DFT results

formula & space group & system & functional & remark & result \\
\hline
transition state of the gas-phase ligand metathesis of CrO2Cl2 with BH3 yielding CrH(O)2Cl and BH2Cl & - & singlet path, step 2 of 2 & ωB97X-D3(BJ) & - & d(B–Cl) for the bond formed by the reaction 1.86 Å; B–Cl Mayer BO (bond made in the reaction) 0.90 \\
reaction H2* → 2 H* on Si-terminated MnP-type RhSi(011) (axes b < a < c) & - & - & rev-vdW-DF2 & DFT didn't follow the whole path & hydrogen–hydrogen distance in the transition structure (bond being broken) 1.30 Å; ν‡ (magnitude of the imaginary frequency, fixed slab) 751 cm^-1; transition-state net Bader charge of the adsorbate -0.09 e; zero-point energy contribution to the forward activation barrier -0.02 eV \\
monoclinic HfO2 & P21/c & P on O's site, on the O site with 3 Hf neighbours at a mean 2.08 Å, net spin 0 μB at charge +3 and 1 μB at charge +2, in a metastable form at charge +3 & HISS & it has rearranged away from the named sites; one charge is never the lowest (negative U); such values missed their lab check & vertical optical emission energy, conduction band to defect, charge +3 before capture 1.32 eV; vertical electron photoionization energy of the defect in charge state +2 5.28 eV \\
e + SiOF → O + SiF+ + 2e (dissociative ionization, gas phase) & - & - & r²SCAN-D4//ωB97X-D3(BJ) & not checked against measurements & minimum energy thermochemically required for the reaction at 0 K 13.46 eV \\
amorphous InGaZnO4 of low density (5.24 g/cm³) & - & Ga atom (neighbours O at 1.82, 1.84, 1.87 and 1.88 Å; nearest metal Ga at 3.08 Å; 4.75 Å from the defect) at an O vacancy (charge +1; the missing O was bonded to 1 Ga and 2 Zn; nearest metals Ga at 1.9 Å, Zn at 2.3 Å, Zn at 2.3 Å, Zn at 3.1 Å and In at 3.7 Å) & r²SCAN & a learned potential made the glass; this form is never the stable one in HSE06 & s-projected atomic spin population (PAW sphere) 0.006 electrons; np↑ − np↓ within the atomic PAW sphere 0.006 electrons; net spin of d character in the atom's projector augmented-wave sphere 0.001 electrons \\
amorphous phase of In-Ga-Zn-O with 1:1:2 cation stoichiometry & - & O atom (bonded to 1 In, 1 Ga and 1 Zn; 3.44 Å from the defect) at interstitial H (charge +1; as a hydroxyl; nearest metals Ga at 2.4 Å, Ga at 2.6 Å, In at 2.8 Å, Zn at 3.1 Å and In at 3.3 Å) & LAK on r²SCAN geometries & such values missed their lab check; a learned potential made the glass & electric quadrupole coupling constant C_Q of the O-17 nucleus 3.72 MHz \\
monolayer of SnSe isostructural with SnS & - & at +1% biaxial strain, in a form with no polar shift, on the polar form's lattice & r²SCAN & not checked against measurements & total energy with respect to the polar structure 187.21 meV per 4-atom cell \\
TiAl & P4/mmm & S interstitial, under 1 bar each of H2S and H2, if no compound forms & r²SCAN & not checked against measurements; run without spin, though r2SCAN would give the crystal moments & common logarithm of the equilibrium S-to-host atom ratio in solid solution at 100 °C -11.6; common logarithm of the equilibrium S-to-host atom ratio in solid solution at 400 °C -7.8; common logarithm of the equilibrium S-to-host atom ratio in solid solution at 800 °C -6.0 \\
Sr-doped wurtzite ZnO with Sr on 25% of cation sites & - & stress-free, one quasi-random Zn36Sr12O48 cell & r²SCAN & the same calculation in r2SCAN+rVV10 missed its lab check & ε∞ perpendicular to c 4.01; high-frequency dielectric constant parallel to the c axis 4.03 \\
adsorbed Pt cluster of size n = 5 on Al(111) & - & unreacted with the surface & r²SCAN+rVV10 & this method missed its lab check; a larger cell may hold a lower, longer shape; rests on an intact structure that is metastable against reacting with the surface & energy of the heaped or upright form less the flat-lying form 1.60 eV \\
an isolated pair of neutral Mn and Sr atoms & - & lowest electronic state found, spin-unrestricted & scalar-relativistic ωB97M-V & unlike r2SCAN's & net number of unpaired electrons at 0.35 Å 1; net number of unpaired electrons at 1.5 Å 3; net number of unpaired electrons at 2.4 Å 5 \\
reaction Al(C2H5)* → Al* + C2H5* on Al/Sc-terminated Al3Sc(111) precovered with 13.8 Al per nm² & - & 1.16 nm² cell & r²SCAN+rVV10//rev-vdW-DF2 & this method puts whole depositions too far uphill & reaction energy with each species adsorbed separately 0.37 eV \\
(2,4-dimethylpentadienyl)(ethylcyclopentadienyl)ruthenium adsorbed on hydroxylated α-Al2O3(0001), with 15.3 bridging OH per nm² & - & coverage 0.73 per nm², intact & r²SCAN+rVV10 & - & Q_Bader(adsorbate), net 0.02 e; change in vacuum level on adsorption -0.02 eV \\
aqueous half-reaction [VOCl(OH)(H2O)2] + H2O + H⁺ + e⁻ ⇌ [VCl(OH)2(H2O)3] & - & - & ωB97M-V/SMD//B3LYP-D4 with 12 explicit outer waters & the method's mean absolute error on like measurements is 0.19 V & standard-state reduction potential referenced to SHE 0.58 V \\
B-Ta2O5 & - & Zr-on-Ta substitution & HSE06 & - & minimum Zr–O interatomic distance in charge state +1 1.94 Å; off-center distance of the Zr dopant, charge state +1 0.27 Å; minimum Zr–O interatomic distance in charge state -1 1.94 Å; off-center distance of the Zr dopant, charge state -1 0.04 Å \\
Si-doped monoclinic ZrO2 (P21/c) with 6.25% of cation sites substituted & - & clamped to the polar phase's (111) plane at +1% biaxial strain, in its own lowest orientation, one quasi-random Zr30Si2O64 cell & PBEsol & not checked against measurements; the monoclinic phase is strongly distorted & smallest pseudocubic lattice constant 5.060 Å; intermediate pseudo-cubic cell parameter 5.222 Å; max(apc, bpc, cpc) 5.437 Å \\